First-principles data

compound, system, method, remark, reverse reaction barrier [eV], "reaction energy, ΔE [eV]"
Si4O5N2/Si(001), "Si dangling bond (backed by three Si, a model of the Pb1 centre) near the interface, 1.0 Å into the Si from interface 2, total charge 0, reaction: Si-H → bare Si + H on a nearby anion", RPBE, one path at one site in one model; the end is hardly a minimum; the same calculation in HSE06 missed its lab check, 0.01, 1.68